Calculated properties

Calculations on ScMn₃B₂ (P6/mmm, #191) with r2SCAN yield an atomic volume of 11.4 Å³/atom.

Calculations on EuPt₄In (F-43m, #216) with r2SCAN yield an imaginary dielectric function ε2 (interband only) at 0.5 eV of 63, an imaginary dielectric function ε2 (interband only) at 0.75 eV of 61, an imaginary dielectric function ε2 (interband only) at 1 eV of 40, an imaginary dielectric function ε2 (interband only) at 1.25 eV of 27, an imaginary dielectric function ε2 (interband only) at 1.5 eV of 22 and an imaginary dielectric function ε2 (interband only) at 2 eV of 26.

Calculations on Ni₃Rh₄ (Immm, #71) with r2SCAN yield a net magnetization of 0.85 μB/atom.

With r2SCAN, we obtain for Sc3IrGa2AlGe2 (Amm2) a gallium 4p occupation number per atom of 2.3, an EF-referenced center of mass of the occupied Ga 4p partial DOS of -4.28 eV, an aluminum 3p occupation number per atom of 2.2, an EF-referenced center of mass of the occupied Al 3p partial DOS of -4.42 eV, a germanium 4s occupation number per atom of 1.3 and an EF-referenced center of mass of the occupied Ge 4s partial DOS of -9.55 eV.

With r2SCAN, we obtain for La4Ni3Sn (Pmm2) an imaginary dielectric function ε2 (interband only) at 0.5 eV of 59, an imaginary dielectric function ε2 (interband only) at 0.75 eV of 46, an imaginary dielectric function ε2 (interband only) at 1 eV of 31, an imaginary dielectric function ε2 (interband only) at 1.25 eV of 24, an imaginary dielectric function ε2 (interband only) at 1.5 eV of 23 and an imaginary dielectric function ε2 (interband only) at 2 eV of 20.

Calculations on HfCoPdGa (F-43m, #216) with r2SCAN yield a net magnetization of 0.00 μB/atom.

Calculations on La₃Ga₂Ge₄ (C2/m, #12) with r2SCAN yield a shortest Ga–Ge bond length of 2.53 Å, a shortest La–Ga bond length of 3.09 Å and a shortest La–Ge bond length of 3.12 Å.

With r2SCAN, we obtain for Ta3Ru4Zn (Pmmm) an electric field gradient Vzz at Zn of -1.68 ×10²¹ V/m², a η of the EFG at Zn of 0.70, a Zn quadrupolar coupling constant CQ (absolute value) of 4.96 MHz and a highest Zn NQR frequency of 1.38 MHz.

With r2SCAN, we obtain for TiRuSn (Pnma, #62) a total DOS at the Fermi energy calculated with SOC of 0.43 per eV per atom.

With r2SCAN, we obtain for Ba₄IrAg (C2/c, #15) a shortest Ba–Ir bond length of 2.93 Å and a shortest Ba–Ag bond length of 3.48 Å.

With r2SCAN shifted to the HSE06 gap, we obtain for AgMg(SeO3)2 (C2/m) a computed absorption onset energy minus bandgap of 0.07 eV, a photon energy at which the direct absorption coefficient reaches 10 μm⁻¹ of 2.18 eV, an α_dir(589 nm) of 0.00 per μm and a theoretical maximum power conversion efficiency of a 0.5 μm thick solar cell from direct absorption of 17.9 %.

Calculations on Lu3Ni7B2 (P63/mmc) with r2SCAN yield a resistivity × MFP, worst axis of 24.1 ×10⁻¹⁶ Ω m².